Computed values

Calculations on Co2Pt2PdNi (P4mm) (-0.75% (001) biaxial strain) with AM05 yield a magnetic moment of 0.91 μ_B/atom.
With TM, we obtain for BaIrSiO6 (P312) (in the BaIrGeO6 lattice) a magnetic moment of 0.28 μ_B/atom.
With N12, we obtain for C12H8Br2CuN4 (P-1) a magnetic moment of 0.04 μ_B/atom.
Calculations on ZnCuHf2O6 (R3) with DFT (PBEsol) yield a magnetic moment of 0.10 μ_B/atom.
With r2SCAN meta-GGA, we obtain for PdPt4Ni3 (I4/mmm) (+1% (110) biaxial strain) a magnetic moment of 0.59 μ_B/atom.
With DFT (PBEsol), we obtain for Nb3VAs4Te4 (C2) (P = 4 GPa) a magnetic moment of 0.00 μ_B/atom.
With SCAN+rVV10, we obtain for Co3Ag2Cu (C2/m) a magnetic moment of 0.92 μ_B/atom.
Calculations on BaMoF6 (R-3) with HSE06 hybrid DFT yield a magnetic moment of 0.25 μ_B/atom.
With r2SCAN meta-GGA, we obtain for TaMo3O8 (R-3) (on the lattice of TaRu3O8) a magnetic moment of 0.58 μ_B/atom.
Calculations on CdMnTe2 (Cm) (+2% biaxial strain in the (001) plane) with HSE06 hybrid DFT yield a magnetic moment of 0.00 μ_B/atom.
With r2SCAN meta-GGA, we obtain for Fe3Co2 (P-3m1) a magnetic moment of 2.36 μ_B/atom.
Calculations on MnPd6In (Cmmm) with EV93 yield a magnetic moment of 0.59 μ_B/atom.